Simulation summary

tetragonal intermetallic Zr2MoPd in P4/mmm, tetragonal
functional: DFT-r2SCAN
mean Bader charge (Zr): 1.31 e
mean Bader charge (Mo): -1.06 e
mean Bader charge (Pd): -1.56 e

RbCoOsP2 in I-4m2
functional: DFT-r2SCAN
mean Bader charge (Rb): 0.78 e
mean Bader charge (Co): 0.23 e
mean Bader charge (Os): -0.15 e
mean Bader charge (P): -0.43 e

tetragonal intermetallic Ni8Zn in I4/mmm, tetragonal
functional: DFT-r2SCAN
mean Bader charge (Ni): -0.04 e
mean Bader charge (Zn): 0.32 e

tetragonal strontium palladium arsenide (Sr2Pd6As5) in I4/mmm, tetragonal
functional: DFT-r2SCAN
mean Bader charge (Sr): 1.42 e
mean Bader charge (Pd): -0.22 e
mean Bader charge (As): -0.30 e

triclinic intermetallic Pt6Cu5 in P1, triclinic
functional: DFT-r2SCAN
mean Bader charge (Pt): -0.27 e
mean Bader charge (Cu): 0.33 e

La2Pd4CuSi3 in P-4m2
functional: DFT-r2SCAN
mean Bader charge (La): 1.62 e
mean Bader charge (Pd): -0.91 e
mean Bader charge (Cu): -0.02 e
mean Bader charge (Si): 0.14 e

cubic nickel molybdenum telluride (Ni3MoTe4) in P-43m, cubic
functional: DFT-r2SCAN
mean Bader charge (Ni): 0.04 e
mean Bader charge (Mo): 0.72 e
mean Bader charge (Te): -0.21 e

monoclinic potassium copper telluride (KCu3Te2) in C2/m, monoclinic
functional: DFT-r2SCAN
mean Bader charge (K): 0.80 e
mean Bader charge (Cu): 0.17 e
mean Bader charge (Te): -0.66 e

La8RhGa2 in C2/m
functional: DFT-r2SCAN
mean Bader charge (La): 0.71 e
mean Bader charge (Rh): -2.13 e
mean Bader charge (Ga): -1.76 e

tetragonal barium iridium germanide (BaIrGe3) in I4mm, tetragonal
functional: DFT-r2SCAN
mean Bader charge (Ba): 1.24 e
mean Bader charge (Ir): -1.08 e
mean Bader charge (Ge): -0.05 e

triclinic silver phosphide (AgP15) in P-1, triclinic
functional: r²SCAN+rVV10
mean Bader charge (Ag): 0.26 e
mean Bader charge (P): -0.02 e

NdNiIn4 in Cmcm
functional: DFT-r2SCAN
mean Bader charge (Nd): 1.39 e
mean Bader charge (Ni): -0.67 e
mean Bader charge (In): -0.18 e